Calculated properties

Q: What does r2SCAN molecular dynamics give for the recoil ejection of O from the surface of fluorinated α-phase Al2O3(0001), 5.1 terminal and 5.1 bridging fluorine atoms per square nanometre (O bonded to 3 Al atoms of the slab and 2.37 Å lower than the highest atom, initial velocity along the outward normal, 1.37 nm² supercell, T = 0 K) (remark: not checked against measurements)?
A: The outward kinetic energy of escaped oxygen (estimated, 13.76 eV recoil) is 0.96 eV and the outward kinetic energy of escaped oxygen (estimated, 14.39 eV recoil) is 2.04 eV.

Task: estimate the r2SCAN molecular dynamics result for the recoil ejection of O from the surface of initially bare cubic TaN(100), then modified (N replaced by O: 7.8 per nm²) (outermost surface O, 2-fold coordinated to Ta, kicked straight out along the normal, lateral cell area 0.77 nm², 0 K) (remark: not checked against measurements).
Answer: outward kinetic energy of escaped oxygen (estimated, 9.367 eV recoil) 0.37 eV and outward kinetic energy of escaped oxygen (estimated, 12.5 eV recoil) 3.54 eV

Q: What does r2SCAN molecular dynamics give for the recoil ejection of O from the surface of Si0.5Ge0.5(100)-(2×1) with one H on each dimer atom, then O added at 3.3 per nm² (O bonded to 2 Si atoms of the slab and 1.36 Å lower than the highest atom, initial velocity along the outward normal, 1.22 nm² supercell, T = 0 K) (remark: not checked against measurements)?
A: The outward kinetic energy of escaped oxygen (estimated, 12.35 eV recoil) is 0.28 eV.